First-principles data

At the B3LYP-D4/C-PCM with 12 explicit outer waters level, [TeOF(OH)4]- in aqueous media (octahedral, singlet) shows an average Te–F bond length of 1.990 angstrom, an average Te–O(oxo) bond length of 1.885 angstrom, an average Te–O distance to the hydroxo ligands of 1.974 angstrom, a hydrogen-bond number NHB (donor: solute, acceptor: outer waters) of 4 and a number of H-bonds accepted from outer-shell waters of 7.